Crystal  Space group  Case  Method  Result
monoclinic HfZrS4  C2/m  2D sheet, 4-layer stack  LDA  calculated E_g (direct) 0.865 eV
orthorhombic Sc3AlInN5  Cmcm  -  PET-OMat-S (machine-learned potential)  formation energy -1.3 eV per atom
rhombohedral CdHgS2  R3m  S-site As (next to 3 Cd and 1 Hg), 1 of 14 replaced  r²SCAN  unit-cell edge length a 4.189 angstrom; length of lattice vector c 20.50 angstrom; mean distance between the dopant and its 4 nearest neighbours 2.568 angstrom; ΔV_atom/V_atom 0.608 %
ferrite (Fe)  -  (111) slab, slab thickness = 9.0 Å  WC  net magnetization 2.4 μB/atom